Formula; Case; Theory; Remark; Result
AsH3 adsorbate on a bare m-ZrO2(-111) slab; not dissociated, surface concentration 0.75E14 cm-2; ωB97M-V//r2SCAN+rVV10; not checked against measurements; adsorption energy (negative if bound) -0.63 eV
NO adsorbed on Mo(110); -; r2SCAN+rVV10//rev-vdW-DF2; the same calculation in rev-vdW-DF2 missed its lab check; "adsorption energy E_ads (negative = bound) -3.96 eV; formation energy relative to NH3(g), H2O(g) and H2(g) 0.50 eV"
SiH3(NMe2) adsorbed on β-Si3N4(0001) with 6.0 OH and 6.0 NH per nm²; not dissociated, surface concentration 0.67E14 cm-2; HSE06-D3//r2SCAN+rVV10; "not checked against measurements; the surface is metastable, as it has a lower form"; adsorption energy (negative if bound) -0.74 eV
atomic Cl adsorbed on N/Ti-terminated TiN(100); -; optB88-vdW//rev-vdW-DF2; the same calculation in rev-vdW-DF2 missed its lab check; "adsorption energy E_ads (negative = bound) -4.01 eV; reaction energy of formation from gaseous HCl and gaseous H2 -1.81 eV"
HNEt2 adsorbed on bare Ru(0001); not dissociated, surface concentration 0.99E14 cm-2; vdW-DF2; the same calculation in r2SCAN+rVV10 missed its lab check; adsorption energy (negative if bound) -1.02 eV
atomic Cl adsorbed on bare θ-TaN(0001), ending in Ta; adsorbate surface density 1.12 × 10¹⁸ m⁻²; vdW-DF2; "the same calculation in r2SCAN+rVV10 missed its lab check; the surface is metastable, as it has a lower form"; "adsorption energy (negative if bound) -4.49 eV; adsorption energy relative to ½ Cl2 -3.35 eV"
imidazole adsorbed on bare monoclinic WO3(001); not dissociated, surface concentration 0.92E14 cm-2; rev-vdW-DF2//r2SCAN+rVV10; -; adsorption energy (negative if bound) -1.49 eV
NH3 at the H-terminated 4H-SiC(000-1) surface, one H atom per topmost C; not dissociated, surface concentration 1.02E14 cm-2; r2SCAN+rVV10; not checked against measurements; adsorption energy (negative if bound) -0.14 eV
SF6 adsorbed on Si0.5Ge0.5(100)-(2×1), with one Cl on each dimer atom; coverage 0.82 per nm², intact; RPBE-D3//r2SCAN+rVV10; "not checked against measurements; one random arrangement of the alloy"; adsorption energy (negative if bound) -0.12 eV
MoO2Cl2 adsorbed on fluorinated bixbyite Y2O3(111) with 3.1 bridging F per nm²; not dissociated, surface concentration 0.52E14 cm-2; r2SCAN+rVV10; "not checked against measurements; at best metastable, as a reacted form is lower in r2SCAN+rVV10"; adsorption energy (negative if bound) -2.61 eV
hexafluoroacetylacetone (enol) adsorbed on hydroxylated hexagonal La2O3(0001), with 10.0 OH per nm²; not dissociated, surface concentration 0.83E14 cm-2; HSE06-D3//r2SCAN+rVV10; "not checked against measurements; one of several forms of this termination; the surface is metastable, as it has a lower form; a bond of the surface opens"; adsorption energy (negative if bound) -2.04 eV
clean amorphous InGaZnO4 with adsorbed SiF4; not dissociated, surface concentration 0.86E14 cm-2; RPBE-D3//r2SCAN+rVV10; "not checked against measurements; one small patch, and a learned potential made the glass"; adsorption energy (negative if bound) -0.91 eV
clean amorphous HfO2 with adsorbed TiCl4; not dissociated, surface concentration 0.84E14 cm-2; r2SCAN+rVV10; "not checked against measurements; partly dissociated, with a bond stretched by over 18%; one small patch, and a learned potential made the glass"; adsorption energy (negative if bound) -3.17 eV
Si(OH)(OtBu)3 adsorbed on α-cristobalite SiO2(101) with 4.9 single silanols per nm²; not dissociated, surface concentration 0.61E14 cm-2; rev-vdW-DF2//r2SCAN+rVV10; the same calculation in r2SCAN+rVV10 missed its lab check; adsorption energy (negative if bound) -1.41 eV
bis(1-dimethylamino-2-propoxo)nickel adsorbed on hydroxylated α-Al2O3(0001), with 15.3 bridging OH per nm²; not dissociated, surface concentration 0.73E14 cm-2; ωB97M-V//r2SCAN+rVV10; not checked against measurements; adsorption energy (negative if bound) -1.42 eV
SiH3Cl* on Si-terminated tetragonal MoSi2(112) with O* preadsorbed at 12.1 nm⁻²; supercell area of 1.24 nm²; optB88-vdW//rev-vdW-DF2; "the same calculation in rev-vdW-DF2 missed its lab check on clean surfaces; the surface itself rearranges; the layer has a lower arrangement that the search missed; may include a further rebuilding of the surface"; adsorption energy E_ads (negative = bound) -0.66 eV
IrF5 adsorbed on the Ir (111) facet; -; r2SCAN+rVV10//rev-vdW-DF2; the same calculation in rev-vdW-DF2 missed its lab check; "adsorption energy E_ads (negative = bound) -4.31 eV; formation energy referenced to solid Ir and gas-phase HF and H2 2.02 eV"
CH3Br bound to the (001) face of β-Mo2N terminated by both molybdenum and nitrogen; -; RPBE//rev-vdW-DF2; the same calculation in rev-vdW-DF2 missed its lab check; "adsorption energy E_ads (negative = bound) -0.22 eV; formation energy relative to CH4(g), HBr(g) and H2(g) 0.62 eV"
NH3 on a free-standing MoSe2 monolayer; not dissociated, surface concentration 0.66E14 cm-2; ωB97M-V//r2SCAN+rVV10; not checked against measurements; adsorption energy (negative if bound) -0.19 eV
RhCp(CO)2 adsorbed on Rh(111) precovered with 5.1 O per nm²; 1.57 nm² cell; rev-vdW-DF2; this method missed its lab check on clean surfaces; adsorption energy E_ads (negative = bound) -2.74 eV
iPrOH adsorbed on bare Cu2O(111); coverage 0.81 per nm², intact; RPBE-D3//r2SCAN+rVV10; -; adsorption energy (negative if bound) -1.35 eV
CH3F on a free-standing MoS2 monolayer; not dissociated, surface concentration 0.72E14 cm-2; r2SCAN+rVV10; not checked against measurements; adsorption energy (negative if bound) -0.19 eV
AlMe2Cl adsorbed on Ge(100)-(2×1), with one OH and one H on each dimer, and every OH on the same side of the row; coverage 0.78 per nm², intact; r2SCAN+rVV10; "not checked against measurements; counts from the monomer, though the vapour can be largely dimers"; adsorption energy (negative if bound) -1.92 eV
NH2 adsorbate on a clean RuAl(110) substrate; not dissociated, surface concentration 1.00E14 cm-2; vdW-DF2; the same calculation in r2SCAN+rVV10 missed its lab check; adsorption energy (negative if bound) -2.61 eV